Relaxed structures from a DFT study of interstitial O near the interface of amorphous Al2O3 on amorphous InGaZn4O7

They can include metastable forms and reference structures, such as a clean host or a free molecule. Learned potentials proposed many of the starting structures, and made any amorphous part.

A periodic cell (Al52Ga11In11O156Zn44, charge -2), relaxed in r2SCAN:
274
Lattice="11 0 0 0 11 0 0 0 25.5228" pbc="T T T"
Al 3.609 1.335 0.041
Zn 3.54 4.383 0.053
Zn 0.544 1.321 0.192
O 5.497 3.874 0.179
O 8.547 7.728 0.162
Al 10.664 4.562 0.352
Zn 2.206 6.975 0.412
Zn 5.069 8.616 0.385
Ga 6.633 0.478 0.53
Zn 10.494 7.891 0.475
O 6.997 9.71 0.567
In 7.546 5.792 0.682
O 3.193 8.839 0.793
O 2.968 5.59 1.437
O 5.983 7.182 1.428
Zn 8.605 2.274 1.451
O 3.943 1.837 1.702
O 10.418 1.538 1.813
O 6.858 1.343 2.131
O 7.748 3.954 2.072
O 10.842 4.448 2.138
O 0.866 7.581 2.093
In 7.741 8.43 2.108
In 5.684 3.171 2.277
Zn 4.434 6.506 2.394
O 8.638 6.558 2.536
Zn 1.337 5.676 2.597
Zn 2.354 8.889 2.648
Zn 10.755 10.86 2.762
O 9.554 9.342 2.876
O 1.686 10.676 2.951
Ga 3.052 0.934 3.076
Zn 0.321 2.739 3.162
O 4.826 4.846 3.297
In 8.93 4.798 3.646
Zn 10.476 7.687 3.553
O 3.791 7.91 3.619
O 6.959 9.629 3.583
O 2.152 2.42 3.79
Zn 6.279 0.652 3.903
O 4.391 10.978 3.872
O 5.519 2.53 4.37
O 1.964 5.461 4.441
Zn 5.31 8.931 4.396
Ga 8.641 10.039 4.531
O 10.274 0.169 4.717
O 10.183 3.326 4.692
In 3.407 3.815 4.703
Zn 5.741 5.682 4.784
O 0.9 8.35 4.846
O 9.974 6.25 4.978
Zn 2.588 7.315 5.081
O 7.71 0.468 5.326
O 7.569 5.007 5.293
Zn 0.922 10.285 5.318
O 6.309 7.352 5.443
O 8.912 8.579 5.614
In 0.377 4.799 5.722
Zn 4.274 0.358 5.806
Zn 9.446 1.596 5.878
Ga 8.063 6.872 5.891
O 4.668 4.64 6.09
O 2.421 0.159 6.209
In 6.439 3.213 6.209
O 5.305 9.751 6.158
O 1.859 3.553 6.566
In 10.675 7.887 6.596
O 3.224 7.809 6.82
O 5.413 1.432 7.018
Zn 1.578 1.63 7.008
Zn 6.771 10.835 6.952
O 8.211 2.465 7.15
Zn 5.245 8.155 7.151
O 0.538 9.612 7.288
O 0.575 6.133 7.39
O 10.733 1.539 7.522
O 8.79 6.972 7.677
Zn 2.536 9.554 7.656
Zn 4.741 5.163 7.968
O 6.277 4.053 8.233
Zn 2.378 6.8 8.235
Ga 2.01 3.83 8.44
O 5.697 6.824 8.409
Zn 9.748 2.902 8.523
O 6.997 9.793 8.532
Zn 4.279 1.117 8.579
Zn 0.042 10.923 8.621
O 2.621 2.126 8.786
Zn 7.067 2.365 8.809
Zn 7.307 5.657 8.904
Zn 10.261 5.732 8.903
O 3.901 10.234 8.863
O 3.103 5.164 8.953
O 8.814 4.504 9.332
In 8.49 8.535 9.254
O 0.427 4.001 9.351
O 1.867 8.196 9.417
O 9.663 10.177 9.787
O 5.739 1.438 9.914
O 1.3 0.034 10.119
O 8.668 2.07 10.079
Zn 5.946 10.398 10.142
O 10.332 7.183 10.196
Zn 5.508 7.542 10.244
O 7.478 7.105 10.428
In 3.076 9.505 10.72
Ga 8.762 0.437 10.928
In 2.193 1.744 10.923
O 3.789 7.054 10.945
Ga 1.066 7.38 10.869
Ga 8.469 3.686 11.12
Zn 3.624 5.199 11.194
O 3.739 3.251 11.285
O 6.658 3.979 11.328
Zn 0.41 4.429 11.312
O 5.077 9.136 11.346
Ga 5.453 2.549 11.362
Zn 0.064 10.147 11.376
O 7.374 10.476 11.447
O 3.445 0.339 11.808
Zn 8.949 6.94 11.753
O 9.612 4.964 11.863
O 1.537 5.887 11.955
O 1.261 8.812 12.009
O 0.789 2.737 12.147
O 10.028 0.485 12.234
O 9.36 8.592 12.705
O 8.486 2.578 12.849
Zn 4.648 7.535 12.825
Zn 6.607 5.233 12.915
O 4.737 5.479 12.867
O 5.764 1.58 12.99
Zn 7.654 9.482 13.038
Ga 10.263 2.087 13.179
Al 4.197 0.658 13.347
O 8.045 6.266 13.672
Zn 10.994 8.598 13.652
Zn 4.306 3.757 13.83
Zn 9.738 5.379 13.832
Al 1.973 6.158 13.752
O 2.966 7.599 13.878
O 3.401 2 14.06
Ga 7.135 2.334 14.099
Zn 1.661 2.736 14.132
O 6.237 8.264 14.093
O 2.512 4.565 14.306
O 4.175 10.134 14.313
O 10.459 3.747 14.401
O 0.306 6.689 14.351
O 0.298 1.354 14.477
O 6.339 3.969 14.459
O 7.162 10.57 14.633
O 1.178 9.685 14.758
Al 2.826 9.034 14.871
Al 7.499 7.333 15.008
Al 5.69 9.728 15.225
Al 0.358 0.039 15.553
O 7.827 1.829 15.781
O 8.892 7.93 15.916
Al 8.085 0.115 15.992
O 9.719 10.464 15.979
Al 10.747 3.774 16.109
Al 5.892 4.698 16.097
O 4.371 5.675 16.077
O 4.556 3.26 16.178
Al 2.953 4.438 16.179
Al 0.335 6.675 16.172
O 1.48 3.27 16.302
O 6.868 6.31 16.289
O 1.919 6.036 16.358
O 3.156 8.653 16.532
O 5.304 0.169 16.561
O 10.101 5.447 16.582
O 6.205 8.844 16.694
Al 9.736 8.988 16.975
O 0.937 0.523 17.066
Al 4.814 1.792 17.091
O 7.388 4.117 17.052
O 0.335 8.217 17.084
O 9.864 2.86 17.256
Al 7.97 2.506 17.513
Al 8.495 5.411 17.503
Al 3.46 6.379 17.49
Al 1.603 2.004 17.557
O 7.703 10.916 17.741
Al 6.383 7.433 17.81
Al 1.961 8.714 17.791
O 3.274 1.538 17.966
O 3.137 4.63 18.035
Al 6.015 10.206 17.954
O 6.156 2.28 18.215
O 5.004 6.539 18.487
O 7.75 6.598 18.616
O 2.475 7.287 18.662
O 9.512 9.429 18.695
O 2.174 10.052 18.89
O 1.078 2.908 18.984
O 8.78 1.865 19.079
Al 10.178 3.072 19.103
O 9.17 4.58 19.083
O 5.992 8.807 19.104
Al 8.916 0.106 19.237
O 5.05 0.091 19.338
Al 3.299 0.351 19.276
Al 2.511 4.139 19.57
Al 5.737 3.055 19.719
O 6.444 4.645 20.079
O 1.128 5.312 20.067
Al 8.182 5.607 20.148
Al 5.189 5.89 20.106
Al 10.008 8.484 20.082
O 3.945 3.038 20.17
O 0.726 8.401 20.225
O 10.671 0.253 20.304
Al 2.012 6.982 20.345
O 9.361 6.964 20.485
Al 1.168 10.143 20.461
Al 5.038 8.611 20.58
O 7.756 10.788 20.576
O 3.57 5.536 20.671
Al 6.094 0.293 20.825
O 2.448 0.409 20.84
O 10.477 3.048 20.961
O 3.318 8.316 21.017
O 5.941 2.016 21.155
O 5.846 7.124 21.214
Al 0.516 4.396 21.419
Al 10.726 1.445 21.68
O 9.505 9.169 21.659
O 5.314 9.955 21.677
Al 4.327 2.569 21.878
O 2.121 3.782 22.035
O 8.341 5.537 22.031
O 1.825 6.629 22.158
Al 9.021 7.284 22.199
Al 8.403 10.475 22.246
O 0.943 10.06 22.414
O 9.225 1.123 22.548
Al 3.259 5.307 22.517
Al 2.341 0.304 22.625
O 3.973 1.115 22.813
O 4.699 4.041 22.837
Al 2.976 8.04 22.777
O 1.056 1.616 22.942
O 6.841 0.284 23.05
O 10.748 4.828 22.973
O 7.622 7.922 23.013
Al 5.966 7.191 23.095
O 4.203 6.786 23.189
O 10.424 7.482 23.294
O 7.53 3.357 23.41
Al 8.924 4.574 23.35
Al 10.61 9.292 23.404
Al 5.075 10.534 23.402
O 3.263 9.812 23.503
Al 7.888 1.64 23.577
Al 0.805 6.345 23.676
Al 1.628 3.256 23.767
O 8.965 9.93 23.914
Al 6.023 4.197 24.019
O 2.255 5.069 24.099
O 5.74 8.832 24.104
O 6.535 5.854 24.218
O 1.929 7.843 24.248
Al 7.691 8.873 24.558
O 3.008 2.728 24.761
Al 2.111 9.55 25.018
O 5.037 0.384 25.106
O 0.378 3.151 25.1
O 9.053 4.71 25.134
O 0.287 9.513 25.122
O 8.007 1.463 25.301
O 2.16 0.316 25.441
O 0.318 6.132 25.44

A periodic cell (Al52Ga11In11O156Zn44, charge -1, net moment 1 μB), relaxed in r2SCAN:
274
Lattice="11 0 0 0 11 0 0 0 25.5228" pbc="T T T"
Al 3.61 1.344 0.04
Zn 3.539 4.381 0.045
Zn 0.544 1.328 0.186
O 5.497 3.886 0.181
O 8.55 7.744 0.167
Al 10.666 4.57 0.343
Zn 2.227 6.971 0.395
Zn 5.078 8.635 0.389
Ga 6.639 0.495 0.519
Zn 10.502 7.899 0.45
O 6.999 9.725 0.574
In 7.555 5.813 0.677
O 3.198 8.844 0.791
Zn 8.61 2.301 1.429
O 2.978 5.592 1.437
O 6 7.197 1.433
O 3.938 1.87 1.697
O 10.42 1.557 1.819
O 6.865 1.368 2.119
O 7.752 3.978 2.066
O 10.842 4.461 2.134
O 0.873 7.596 2.089
In 7.748 8.451 2.114
In 5.687 3.192 2.273
Zn 4.447 6.514 2.379
Zn 1.341 5.688 2.58
O 8.673 6.59 2.553
Zn 2.357 8.906 2.629
Zn 10.739 10.887 2.771
O 9.552 9.363 2.913
O 1.678 10.686 3.003
Ga 3.049 0.956 3.06
Zn 0.332 2.761 3.161
O 4.849 4.872 3.312
Zn 10.484 7.693 3.53
In 8.95 4.81 3.63
O 3.799 7.923 3.601
O 6.965 9.627 3.612
O 2.16 2.438 3.8
O 4.404 10.992 3.825
Zn 6.306 0.651 3.867
O 5.502 2.529 4.372
O 1.96 5.473 4.433
Zn 5.284 8.969 4.394
Ga 8.651 10.046 4.563
O 10.206 3.357 4.699
In 3.423 3.841 4.69
O 10.285 0.182 4.752
Zn 5.751 5.733 4.8
O 0.917 8.378 4.839
O 9.97 6.289 4.998
Zn 2.601 7.317 5.048
O 7.696 0.474 5.336
O 7.575 5.013 5.265
Zn 0.981 10.318 5.251
O 6.364 7.388 5.472
Zn 4.306 0.49 5.725
In 0.389 4.821 5.732
O 8.932 8.637 5.711
Zn 9.454 1.601 5.895
Ga 8.127 6.873 5.867
O 2.445 0.232 6.15
O 4.671 4.669 6.089
In 6.468 3.24 6.18
O 5.186 9.782 6.159
O 1.879 3.6 6.612
In 10.733 7.935 6.591
O 3.275 7.793 6.782
Zn 6.709 10.837 6.925
O 5.417 1.477 7.013
Zn 1.567 1.663 7.003
O 8.229 2.489 7.14
Zn 5.352 8.172 7.154
O 0.61 6.167 7.392
O 0.709 9.557 7.392
Zn 2.753 9.615 7.444
O 10.737 1.522 7.548
O 8.805 6.923 7.663
Zn 4.732 5.139 7.971
O 6.292 4.063 8.207
Zn 2.396 6.796 8.155
O 5.661 6.802 8.424
O 6.872 9.678 8.448
Zn 9.752 2.891 8.543
Ga 2.033 3.854 8.489
Zn 4.279 1.224 8.573
Zn 0.06 10.901 8.629
O 2.568 2.115 8.798
Zn 7.062 2.383 8.794
Zn 7.342 5.658 8.844
Zn 10.269 5.73 8.903
O 3.867 10.339 8.854
O 3.147 5.178 9.068
In 8.488 8.546 9.135
O 8.822 4.497 9.342
O 0.435 4.025 9.363
O 2.297 7.877 9.689
O 9.575 10.211 9.721
O 5.768 1.39 9.898
O 8.622 2.08 10.081
O 10.387 7.225 10.134
Zn 5.793 10.302 10.065
O 1.187 0.024 10.231
Zn 5.625 7.479 10.225
O 7.591 7.126 10.337
In 2.881 9.673 10.643
Ga 8.6 0.42 10.86
In 2.152 1.75 10.945
Ga 1.047 7.351 10.899
Ga 8.435 3.72 11.127
O 3.734 3.167 11.19
Zn 3.638 5.127 11.176
O 4.8 8.936 11.17
Ga 5.434 2.486 11.349
O 6.607 3.934 11.333
Zn 0.423 4.424 11.331
O 7.238 10.38 11.387
Zn 10.84 10.058 11.451
O 5.154 6.312 11.685
Zn 8.95 6.96 11.734
O 3.508 0.366 11.765
O 9.635 4.989 11.842
O 1.684 5.854 11.853
O 1.217 8.827 11.981
O 0.714 2.7 12.147
O 9.806 0.453 12.236
O 9.451 8.629 12.65
O 8.429 2.638 12.838
Zn 6.408 5.325 12.794
Zn 4.778 7.877 12.89
O 5.673 1.657 13.073
Zn 7.804 9.589 13.056
Ga 10.168 2.05 13.158
O 3.892 5.161 13.194
Al 4.165 0.613 13.356
O 8.016 6.258 13.595
Al 2.256 6.046 13.659
Zn 0.083 8.488 13.669
Zn 9.741 5.369 13.817
O 3.043 7.639 13.803
O 3.224 1.798 14.141
Ga 7.111 2.452 14.109
Zn 4.254 3.445 14.065
O 6.319 8.34 14.081
Zn 1.532 2.651 14.175
O 0.438 6.621 14.296
O 4.233 10.079 14.279
O 10.386 3.701 14.414
O 6.255 4.096 14.375
O 0.178 1.28 14.451
O 2.302 4.437 14.461
O 7.201 10.636 14.611
O 1.213 9.675 14.748
Al 2.851 9.017 14.874
Al 7.532 7.317 14.958
Al 5.753 9.775 15.237
Al 0.344 10.994 15.551
O 7.787 1.892 15.768
O 8.951 7.874 15.847
Al 8.109 0.179 15.985
O 9.699 10.432 15.969
O 4.536 3.211 16.113
Al 10.707 3.751 16.119
Al 5.878 4.774 16.068
O 4.303 5.627 16.088
Al 0.364 6.654 16.121
O 6.765 6.381 16.215
Al 2.871 4.407 16.263
O 1.414 3.223 16.377
O 1.907 6.004 16.466
O 3.17 8.632 16.528
O 5.305 0.173 16.552
O 10.113 5.439 16.561
O 6.292 8.897 16.692
O 7.383 4.171 17.012
Al 9.732 8.95 16.953
O 0.898 0.495 17.068
Al 4.793 1.783 17.098
O 0.344 8.204 17.053
O 9.809 2.869 17.281
Al 7.928 2.537 17.527
Al 8.56 5.383 17.534
Al 3.452 6.346 17.527
Al 1.564 1.958 17.611
O 7.706 0.002 17.733
Al 6.381 7.443 17.775
Al 1.965 8.697 17.786
O 3.257 1.526 17.971
Al 6.04 10.229 17.959
O 3.16 4.577 18.083
O 6.127 2.335 18.197
O 5.017 6.526 18.47
O 7.762 6.602 18.559
O 2.497 7.293 18.683
O 9.486 9.432 18.666
O 2.186 10.045 18.879
O 1.053 2.877 19.032
O 8.738 1.897 19.12
Al 10.154 3.069 19.136
O 9.172 4.596 19.105
O 5.964 8.811 19.082
Al 8.915 0.13 19.231
O 5.075 0.122 19.332
Al 3.315 0.338 19.281
Al 2.506 4.119 19.624
Al 5.731 3.07 19.728
O 6.445 4.662 20.076
O 1.119 5.317 20.069
Al 8.159 5.631 20.147
Al 5.183 5.9 20.101
Al 9.989 8.506 20.067
O 3.948 3.025 20.197
O 0.71 8.405 20.204
O 10.667 0.262 20.285
Al 1.997 6.989 20.349
Al 1.169 10.142 20.447
O 9.318 6.996 20.471
Al 5.029 8.619 20.574
O 7.758 10.777 20.568
O 3.571 5.534 20.678
Al 6.106 0.303 20.837
O 2.451 0.405 20.831
O 10.452 3.061 20.99
O 3.309 8.327 21.02
O 5.965 2.03 21.159
O 5.845 7.135 21.205
Al 0.497 4.411 21.423
Al 10.726 1.448 21.677
O 9.514 9.182 21.659
O 5.307 9.963 21.67
Al 4.355 2.567 21.894
O 2.105 3.798 22.025
O 8.342 5.553 22.028
O 1.82 6.639 22.159
Al 9.018 7.299 22.196
Al 8.402 10.476 22.242
O 0.943 10.065 22.398
O 9.225 1.121 22.542
Al 3.258 5.314 22.518
Al 2.344 0.305 22.611
O 3.98 1.112 22.809
O 4.7 4.047 22.846
Al 2.973 8.049 22.777
O 1.062 1.616 22.937
O 6.839 0.294 23.037
O 10.744 4.847 22.981
O 7.619 7.938 23.01
Al 5.964 7.203 23.092
O 4.202 6.797 23.188
Al 8.922 4.587 23.347
O 10.421 7.494 23.295
O 7.531 3.369 23.409
Al 10.608 9.305 23.393
Al 5.072 10.541 23.399
O 3.257 9.824 23.508
Al 7.889 1.65 23.563
Al 0.801 6.354 23.674
Al 1.627 3.259 23.757
O 8.963 9.939 23.913
Al 6.027 4.21 24.023
O 2.257 5.074 24.097
O 5.74 8.846 24.106
O 6.537 5.868 24.218
O 1.927 7.853 24.25
Al 7.69 8.884 24.558
O 3.007 2.727 24.747
Al 2.111 9.561 25.02
O 5.039 0.395 25.106
O 0.378 3.155 25.094
O 9.053 4.721 25.134
O 0.288 9.531 25.113
O 8.014 1.474 25.289
O 0.325 6.14 25.442
O 2.164 0.32 25.481

A periodic cell (Al52Ga11In11O156Zn44), relaxed in r2SCAN:
274
Lattice="11 0 0 0 11 0 0 0 25.5228" pbc="T T T"
Al 3.624 1.356 0.048
Zn 3.573 4.404 0.044
Zn 0.551 1.331 0.189
O 5.526 3.908 0.176
O 8.555 7.748 0.171
Al 10.68 4.582 0.348
Zn 2.246 6.968 0.377
Zn 10.511 7.904 0.431
Zn 5.084 8.632 0.381
Ga 6.646 0.499 0.521
O 7.005 9.729 0.587
In 7.553 5.809 0.661
O 3.206 8.842 0.796
Zn 8.617 2.303 1.428
O 2.988 5.6 1.443
O 6.003 7.191 1.43
O 3.957 1.866 1.709
O 10.42 1.546 1.823
O 6.876 1.358 2.132
O 7.75 3.977 2.063
O 10.844 4.467 2.138
O 0.867 7.596 2.083
In 7.738 8.442 2.12
In 5.695 3.186 2.279
Zn 4.459 6.508 2.387
Zn 1.347 5.693 2.576
O 8.688 6.591 2.564
Zn 2.357 8.882 2.631
Zn 10.706 10.881 2.782
Ga 3.044 0.936 3.047
O 9.53 9.348 2.953
O 1.662 10.665 3.031
Zn 0.323 2.766 3.155
O 4.857 4.863 3.329
Zn 10.467 7.657 3.508
In 8.928 4.806 3.637
O 3.789 7.893 3.626
O 6.942 9.562 3.661
O 2.148 2.415 3.791
O 4.398 10.964 3.815
Zn 6.305 0.603 3.851
O 5.474 2.493 4.386
O 1.938 5.449 4.44
Zn 5.253 8.939 4.453
Ga 8.639 9.996 4.605
O 10.18 3.347 4.692
In 3.406 3.825 4.665
O 10.272 0.146 4.78
Zn 5.716 5.743 4.84
O 0.917 8.351 4.826
O 9.94 6.29 5.033
Zn 2.601 7.278 5.075
Zn 1.02 10.298 5.171
O 7.545 5.005 5.268
O 7.657 0.414 5.365
O 6.332 7.369 5.59
Zn 4.3 0.522 5.691
In 0.359 4.806 5.732
O 8.906 8.622 5.809
Zn 9.418 1.558 5.899
Ga 8.11 6.841 5.915
O 2.442 0.209 6.137
O 4.628 4.643 6.095
In 6.438 3.227 6.172
O 5.039 9.743 6.215
O 1.813 3.543 6.606
In 10.75 7.931 6.576
O 3.261 7.7 6.831
Zn 6.629 10.77 6.916
O 5.394 1.442 7.043
Zn 1.501 1.6 6.973
O 8.196 2.47 7.123
Zn 5.35 8.135 7.267
O 0.561 6.145 7.412
O 0.783 9.473 7.441
Zn 2.84 9.59 7.382
O 10.69 1.46 7.563
O 8.713 6.849 7.729
Zn 4.669 5.091 7.976
O 6.237 4.016 8.209
Zn 2.319 6.78 8.207
O 6.744 9.566 8.425
Zn 9.698 2.854 8.518
Ga 1.94 3.763 8.467
Zn 4.222 1.168 8.58
O 5.562 6.725 8.568
Zn 0.035 10.815 8.601
O 2.504 2.039 8.811
Zn 6.988 2.312 8.757
Zn 7.285 5.599 8.86
Zn 10.217 5.713 8.916
O 3.845 10.272 8.922
O 3.067 5.072 9.069
In 8.371 8.483 9.138
O 8.782 4.452 9.338
O 0.372 3.984 9.371
O 9.504 10.137 9.663
O 5.698 1.367 9.915
O 2.367 7.659 9.863
O 8.558 2.022 10.047
Zn 5.701 10.23 10.073
O 10.385 7.161 10.204
O 1.138 10.899 10.222
O 7.536 7.074 10.416
Zn 5.56 7.319 10.388
In 2.834 9.558 10.679
Ga 8.556 0.359 10.805
In 2.091 1.613 10.944
Ga 1.025 7.247 11.024
Ga 8.411 3.647 11.085
Zn 3.218 4.941 11.058
O 4.766 8.828 11.239
Ga 5.391 2.488 11.348
O 3.633 3.047 11.299
O 6.592 3.915 11.334
Zn 0.334 4.36 11.339
O 7.188 10.329 11.345
Zn 10.763 9.953 11.403
Zn 8.965 6.966 11.75
O 3.423 0.244 11.835
O 9.557 4.936 11.844
O 1.586 5.751 12.018
O 1.187 8.78 12.021
O 0.685 2.636 12.113
O 9.761 0.403 12.183
O 5.385 6.337 12.179
O 4.307 5.385 12.558
O 9.443 8.662 12.648
O 8.438 2.613 12.869
Zn 6.768 5.176 12.88
Zn 7.809 9.645 13.047
O 5.642 1.625 13.061
Ga 10.172 1.972 13.122
Zn 4.814 8.036 13.06
Al 4.123 0.584 13.387
O 8.142 6.292 13.671
Zn 0.06 8.582 13.698
Zn 9.803 5.331 13.798
O 3.061 7.605 13.862
Zn 4.326 3.444 13.979
Al 2.103 6.108 13.976
Ga 7.11 2.327 14.122
Zn 1.562 2.702 14.134
O 6.447 8.43 14.135
O 3.241 1.783 14.21
O 2.63 4.429 14.27
O 0.316 6.686 14.271
O 4.274 10.039 14.333
O 0.22 1.245 14.396
O 10.526 3.712 14.398
O 6.267 4.024 14.379
O 7.242 10.768 14.599
O 1.268 9.654 14.823
Al 2.893 8.974 14.949
Al 7.625 7.363 15.002
Al 5.838 9.846 15.272
Al 0.39 0.015 15.554
O 7.843 1.931 15.8
O 9.079 7.852 15.888
Al 8.171 0.226 16.012
O 4.369 5.684 15.994
O 9.74 10.442 15.97
O 4.593 3.259 16.137
Al 10.765 3.775 16.118
Al 5.927 4.788 16.063
O 1.924 6.077 16.067
Al 0.28 6.727 16.099
Al 2.981 4.422 16.156
O 6.816 6.412 16.214
O 1.492 3.268 16.289
O 5.353 0.199 16.566
O 10.162 5.44 16.6
O 3.23 8.49 16.593
O 6.413 8.952 16.705
O 7.425 4.202 17.011
Al 9.774 8.991 16.996
O 0.935 0.545 17.059
Al 4.846 1.82 17.106
O 0.379 8.231 17.085
O 9.866 2.886 17.274
Al 3.496 6.486 17.38
Al 7.973 2.573 17.549
Al 1.625 2.012 17.553
Al 8.594 5.406 17.552
O 7.759 0.047 17.751
Al 6.425 7.481 17.781
Al 1.975 8.694 17.837
O 3.096 4.716 17.948
O 3.3 1.556 17.951
Al 6.1 10.276 17.994
O 6.173 2.368 18.207
O 5.029 6.569 18.415
O 7.794 6.631 18.565
O 2.45 7.227 18.63
O 9.506 9.463 18.689
O 2.241 10.068 18.865
O 1.105 2.94 18.961
O 8.787 1.936 19.129
Al 10.209 3.098 19.127
O 9.198 4.613 19.111
O 5.976 8.839 19.076
O 5.11 0.163 19.344
Al 8.954 0.171 19.26
Al 3.35 0.379 19.275
Al 2.522 4.192 19.503
Al 5.753 3.112 19.731
O 3.953 3.103 20.124
O 6.461 4.71 20.057
O 1.142 5.314 20.07
Al 5.194 5.948 20.06
Al 10.019 8.528 20.081
Al 8.184 5.651 20.155
O 0.744 8.429 20.168
O 10.691 0.279 20.282
Al 2.033 6.979 20.334
Al 1.2 10.164 20.439
O 9.34 7.02 20.477
O 3.579 5.586 20.64
Al 5.044 8.658 20.572
O 7.77 10.815 20.574
O 2.464 0.445 20.816
Al 6.121 0.357 20.882
O 10.528 3.056 20.969
O 3.316 8.351 20.991
O 5.929 2.084 21.163
O 5.858 7.168 21.184
Al 0.572 4.391 21.431
Al 10.751 1.453 21.687
O 9.541 9.208 21.667
O 5.307 9.994 21.672
Al 4.28 2.632 21.86
O 8.374 5.564 22.031
O 2.182 3.781 22.052
O 1.837 6.65 22.147
Al 9.035 7.309 22.202
Al 8.415 10.494 22.246
O 0.966 10.08 22.382
O 9.243 1.14 22.545
Al 3.289 5.345 22.511
Al 2.36 0.331 22.604
O 3.977 1.156 22.794
O 4.716 4.09 22.825
Al 2.977 8.079 22.759
O 6.843 0.33 23.009
O 1.075 1.628 22.954
O 10.788 4.834 22.975
O 7.633 7.957 23.002
Al 5.978 7.227 23.078
O 4.215 6.836 23.166
Al 8.957 4.591 23.342
O 10.438 7.505 23.295
O 7.554 3.388 23.401
Al 10.622 9.323 23.386
Al 5.076 10.569 23.399
O 3.267 9.852 23.505
Al 7.902 1.671 23.562
Al 0.822 6.365 23.668
Al 1.651 3.276 23.781
O 8.968 9.956 23.916
Al 6.043 4.227 24.003
O 2.285 5.102 24.1
O 5.758 8.871 24.104
O 6.541 5.89 24.205
O 1.941 7.872 24.238
Al 7.7 8.893 24.561
O 3.029 2.747 24.767
Al 2.124 9.574 25.024
O 5.051 0.415 25.099
O 0.398 3.165 25.111
O 9.071 4.734 25.129
O 0.3 9.548 25.104
O 8.012 1.484 25.288
O 0.342 6.148 25.435
O 2.18 0.327 25.512
